Calculated properties

| Formula | System | Theory | Remark | Longest Ti–C bond in the adsorbed species [Å] | r_max(C–C), adsorbate-internal bonds [Å] |
|---|---|---|---|---|---|
| Ti(CH3)2Cp2 adsorbed on Si-terminated C54-TiSi2(111) precovered with 13.2 H per nm² | 1.82 nm² cell | rev-vdW-DF2 | the surface itself rearranges; the layer rearranges into a lower form than its reference; the layer has a lower arrangement that the search missed; the search may have missed a lower arrangement of the layer; may include a further rebuilding of the surface | 2.45 | 1.43 |